DFT results

indium aluminum antimonide (In2AlSb3) (space group Pmmn, orthorhombic); DFT (PBEsol); lattice constant a: 5.009 Å; lattice constant b: 5.856 Å; lattice constant c: 10.52 Å; density: 6.693 g/cm³; mean distance to the nearest neighbour: 2.934 Å; shortest distance between two atoms: 2.913 Å
rubidium palladium hydride (Rb2PdH2) (space group I4/mmm, tetragonal); HSE06 hybrid DFT; lattice constant a: 4.345 Å; lattice constant c: 12.88 Å; density: 3.815 g/cm³; mean distance to the nearest neighbour: 2.215 Å; shortest distance between two atoms: 1.698 Å
hafnium zirconium silver nitride (Hf2ZrAgN) (space group P2/m, monoclinic), carbon on the nitrogen site, 1-in-6 replacement; r2SCAN meta-GGA; lattice constant a: 4.414 Å; lattice constant b: 4.416 Å; lattice constant c: 4.475 Å; mean distance from the doped site to its 6 nearest neighbours: 2.222 Å; change in volume per atom: 0.710 %
strontium rhodium phosphide (SrRh5P2) (space group Immm, orthorhombic); r2SCAN meta-GGA; lattice constant a: 3.901 Å; lattice constant b: 6.731 Å; lattice constant c: 9.618 Å; density: 8.732 g/cm³; mean distance to the nearest neighbour: 2.390 Å; mean distance from Rh to its nearest neighbour: 2.284 Å
Cu2ZnSiSSe3 (space group Cm, monoclinic), aluminum on the zinc site, 1-in-4 replacement; r2SCAN meta-GGA; lattice constant a: 7.691 Å; lattice constant b: 7.811 Å; lattice constant c: 6.644 Å; mean distance from the doped site to its 4 nearest neighbours: 2.390 Å; change in volume per atom: 0.836 %
strontium gallium silicide (Sr4GaSi3) (space group Pmm2, orthorhombic); r2SCAN meta-GGA; lattice constant a: 4.151 Å; lattice constant b: 4.785 Å; lattice constant c: 11.51 Å
BeZnS2 (space group P-4m2), Cl substituting for S, 1 in 16; r2SCAN meta-GGA; lattice constant a: 3.617 Å; lattice constant c: 5.209 Å; mean distance from the doped site to its 4 nearest neighbours: 2.529 Å; change in volume per atom: 0.870 %
titanium monosulphide (space group P-6m2, hexagonal), molybdenum on the titanium site, 1-in-18 replacement; r2SCAN meta-GGA; lattice constant a: 3.267 Å; lattice constant c: 3.202 Å; mean distance from the doped site to its 6 nearest neighbours: 2.485 Å; change in volume per atom: -0.248 %